Simulation summary

We ran r²SCAN+rVV10 on AgBiSnS3 (P21/m) and found that its mean Bader charge (Ag) is 0.32 e, its mean Bader charge (Bi) is 1.32 e, its mean Bader charge (Sn) is 1.08 e and its mean Bader charge (S) is -0.90 e.